Calculated properties

With HSE06, we obtain for AlNdSi2 (space group P-3m1) (+1.6% (0001) biaxial strain) a density of states N(E) averaged over approximately EF ± 0.2 eV of 0.279 states/eV per atom, an electron spin polarization in an energy window around EF of 6.06 %, a largest local magnetic moment (spin contribution) of 3.054 μ_B, an elastic strain energy of 5.065 meV atom⁻¹ and a mean in-plane stress σ∥ (positive = tensile) of 2.471 GPa.